Simulation summary

formula & space group & theory & longitudinal sound velocity v$_l$ (polycrystalline) [km/s] & isotropic aggregate V$_S$ [km/s] & θ$_D$ from the mean sound velocity [K] \\
\hline
AlLiRbCsH$_6$ & P3m1, #156 & DFT (PBEsol) & 3.614 & 2.164 & 289.8 \\
Cd$_4$ZnBeS$_6$ & Cm, #8 & DFT (PBEsol) & 4.688 & 2.295 & 275.7 \\
rhombohedral BaCaTi$_{2}$O$_{6}$ & R3, rhombohedral & DFT (PBEsol) & 6.576 & 3.472 & 492.9 \\
MoCr$_2$V$_2$ & Amm2, #38 & DFT (PBEsol) & 6.805 & 3.393 & 486.7 \\